DFT results

HSE06 predicts that rhombohedral KAgCl3 (No. 167) has a computed energy gap of 0.00 eV.
LDA predicts that cubic Ba2ScBiO6 (No. 225) has a cell volume per atom of 14.4 Å³/atom.